| Formula | Symmetry | Functional | Result |
|---|---|---|---|
| ordered Ga<sub>0.5</sub>Sc<sub>0.5</sub>N | #156 | GGA-PBEsol | D<sub>calc</sub> 4.633 g/cm³; nearest-neighbor distance averaged over all atoms 1.984 angstrom; unit cell dimension a 3.359 angstrom; c lattice constant 5.236 angstrom; average nearest-neighbor distance at the 4-coordinate Sc site 2.060 angstrom |
| bismuth oxysulfide | #139 | GGA-PBEsol | D<sub>calc</sub> 9.214 g/cm³; nearest-neighbor distance averaged over all atoms 2.479 angstrom; unit cell dimension a 3.819 angstrom; c lattice constant 11.91 angstrom; average nearest-neighbor distance at the 20-coordinate S site 3.454 angstrom |